Relaxed structures from a DFT study of Si on As's site in Al4Sb3As (P-43m)

They can include metastable forms and reference structures, such as a clean host or a free molecule. Learned potentials proposed many of the starting structures, and made any amorphous part.

A periodic cell (Al24As5Sb18Si, atomic moments summing to 0.5 μB), relaxed in DD-RSH-CAM:
48
Lattice="-6.0351 -6.0351 6.0351 -6.0351 6.0351 6.0351 -6.0351 0 -12.0703" pbc="T T T"
Sb -9.049 -0.007 -9.05
Al -7.487 1.454 -7.505
Sb -9.037 -2.992 -6.054
As -6.012 0 -6.04
Sb -9.036 2.996 -6.048
Al -10.635 -4.516 -4.621
Al -7.487 -1.445 -4.584
Al -10.608 1.468 -4.578
Al -4.566 1.465 -4.57
Sb -12.079 -2.998 -3.019
Sb -9.05 0 -3.018
Sb -2.988 0.003 -2.993
Sb -12.082 3.003 -3.014
Al -4.566 -1.471 -1.46
Al -10.613 -1.447 -1.455
Al -13.541 1.453 -1.469
Al -7.487 1.458 -1.459
Al -10.616 4.566 -1.475
Al -16.639 -1.452 -1.446
Sb -9.052 -3.015 -0.005
As -12.082 0 0.002
As -6.02 0.002 -0.014
Sb -9.051 3.021 -0.004
Al -13.534 -1.472 1.449
Al -7.487 -1.445 1.445
Al -10.614 1.457 1.448
Al -4.559 1.454 1.459
Al -7.485 4.569 1.468
Sb -12.068 -3.015 3.019
Sb -6.024 -2.995 3.003
Sb -15.113 -0.001 2.983
Sb -9.052 0.001 3.008
Sb -12.068 3.021 3.007
Sb -6.02 3.003 3.006
Al -7.461 -4.514 4.612
Al -10.616 -1.444 4.572
Al -4.574 -1.436 4.57
Al -13.536 1.465 4.561
Al -7.494 1.468 4.569
Sb -9.066 -2.993 6.04
As -12.088 -0.001 6.03
As -6.033 0.009 6.03
Sb -9.064 2.998 6.039
Si -6.037 5.971 6.027
Al -7.495 -1.435 7.487
Al -10.615 1.455 7.494
Al -7.495 4.58 7.476
Sb -9.052 -0.006 9.04

A periodic cell (Al24As5Sb18Si, charge +1), relaxed in DD-RSH-CAM with forces of up to 0.25 eV/Å left:
48
Lattice="-6.0351 -6.0351 6.0351 -6.0351 6.0351 6.0351 -6.0351 0 -12.0703" pbc="T T T"
Al -7.358 1.498 -7.593
Al -10.594 -1.499 -7.452
Sb -8.925 -3.028 -6.098
As -5.99 -0.004 -6.085
Sb -8.915 3.025 -6.097
As -12.013 0.014 -6.046
Al -10.413 -4.941 -4.977
Al -10.474 1.451 -4.663
Al -13.385 -1.497 -4.55
Al -7.419 -1.47 -4.597
Al -4.585 1.47 -4.618
Al -13.553 4.377 -4.374
Sb -11.87 -3.218 -3.255
Sb -9.005 -0.024 -3.056
Sb -3.05 -0.034 -3.062
Sb -14.947 -0.011 -3.021
Sb -11.858 3.001 -3.021
Al -10.558 -1.556 -1.571
Al -13.39 1.458 -1.498
Al -7.526 1.483 -1.471
Al -10.48 4.634 -1.457
Al -4.625 -1.378 -1.373
Al -16.451 -1.076 -1.091
As -11.972 -0.05 -0.051
Sb -9.021 -3.049 -0.024
As -6.142 0.05 0.048
Sb -9.003 3.044 0.043
Si -2.732 -0.012 0.163
Al -13.408 -1.5 1.449
Al -7.549 -1.451 1.469
Al -10.562 1.441 1.45
Al -4.692 1.526 1.539
Al -7.402 4.558 1.52
Sb -12.008 -3.04 3.043
Sb -5.991 -3.007 3.008
Sb -14.966 -0.014 2.964
Sb -3.046 0.028 3.044
Sb -12.006 3.027 3.021
Sb -9.005 0.039 3.079
Sb -5.892 3.243 3.24
Al -7.711 -4.369 4.392
Al -10.615 -1.425 4.581
Al -13.471 1.463 4.55
Al -7.387 1.524 4.576
Sb -9.087 -2.955 6.129
As -12.039 0.008 6.064
Sb -9.067 2.999 6.057
Al -10.573 1.391 7.555

A periodic cell (Al24As5Sb18Si, atomic moments summing to 0.4 μB), relaxed in DD-RSH-CAM with forces of up to 0.21 eV/Å left:
48
Lattice="-6.0351 -6.0351 6.0351 -6.0351 6.0351 6.0351 -6.0351 0 -12.0703" pbc="T T T"
Sb -9.097 -0.006 -8.983
Al -7.408 1.485 -7.587
Al -10.608 -1.49 -7.425
Sb -8.952 -3.043 -6.069
As -6.021 -0.005 -6.092
Sb -8.943 3.032 -6.082
As -12.034 0.011 -6.02
Al -10.454 -4.974 -4.989
Al -7.417 -1.491 -4.579
Al -10.493 1.451 -4.642
Al -4.602 1.468 -4.649
Al -13.436 -1.49 -4.55
Al -13.571 4.368 -4.36
Sb -11.914 -3.22 -3.254
Sb -9.006 -0.027 -3.051
Sb -3.049 0.005 -3.123
Sb -14.981 -0.01 -2.998
Sb -11.88 2.987 -2.994
Al -10.581 -1.555 -1.576
Al -13.415 1.459 -1.484
Al -7.502 1.477 -1.472
Al -10.494 4.625 -1.451
Al -4.496 -1.321 -1.321
Al -16.502 -1.077 -1.081
Sb -9.031 -3.026 -0.03
As -11.994 -0.053 -0.042
As -6.095 0.06 0.042
Sb -9.002 3.032 0.034
Si -2.422 -0.031 0.097
Al -13.433 -1.498 1.461
Al -7.516 -1.442 1.455
Al -10.574 1.451 1.454
Al -4.585 1.491 1.494
Al -7.41 4.55 1.518
Sb -12.006 -3.031 3.033
Sb -5.985 -2.992 2.997
Sb -14.987 -0.004 2.974
Sb -9 0.039 3.052
Sb -11.963 3.059 3.054
Sb -5.88 3.218 3.219
Al -7.686 -4.375 4.39
Al -13.477 1.493 4.54
Al -10.628 -1.39 4.575
Al -7.392 1.52 4.576
Sb -9.1 -2.91 6.077
As -12.08 0.01 6.051
Sb -9.064 2.939 6.082
Al -10.601 1.375 7.542
